Simulation summary

At the r²SCAN level, NbCrPt6 (space group P4/mmm) shows an E_form of -0.53 eV atom⁻¹.
At the RPA@r²SCAN level, Ba2NiO2F2 (space group I4/mmm, no. 139) shows an E_form of -2.78 eV atom⁻¹.